1. Pt adatom on O-covered Pt(111) (θ = 0.25 ML): transition-state theory on RPBE (remark: not checked against measurements; the adatom is metastable, as it's lower once it enters or rearranges the surface; the added element's arrangement is assumed; the prefactor is assumed, and may be tenfold off) rate per path of hopping in the easiest direction (25 °C) 1.5 s⁻¹, rate per path of hopping in the easiest direction (100 °C) 630 s⁻¹, rate per path of hopping in the easiest direction (250 °C) 690000 s⁻¹, rate per path of hopping in the easiest direction (400 °C) 3.6e+07 s⁻¹